Crystal	Space group	Theory	Remark	B0 [GPa]
copper germanium telluride	Cm	PBEsol	-	58
VWCr2	Fm-3m	MACE-MPA-0 (machine-learned potential)	-	321
Pd7SnP2	Fmmm	PBEsol	doubtful: it relaxed to a cell whose proportions differ from the given one's by over 8%	182
NbLa₆O₁₂	R3̄	MACE-MPA-0 (machine-learned potential)	-	109
CuZr₄Se₄S₄	F4̄3m	PBEsol	-	69
Ni₃Co	R3̄m	EAM (force field)	-	179
TlAgS₂	I4̄2d	r2SCAN	-	54
CuIr₃	P4/mmm	SevenNet-0 (machine-learned potential)	-	284
Zr₃SiC	Cmcm	HSE06	-	162
NiNb₂	I4/mcm	PBEsol	-	208
Rh₄Zr₄Sb₃As	P4̄3m	GAM	-	125
Ni₉TiZrY	R3m	PBEsol	-	186
Mg5Se4Te	I-4m2	PBEsol	-	45
ZnHf₂N	R3̄m	MACE-MPA-0 (machine-learned potential)	-	161
RhZrMg₂	P4mm	PBEsol	-	68
Zn₃Sc₄Si	R3̄m	PET-OMat-S (machine-learned potential)	-	78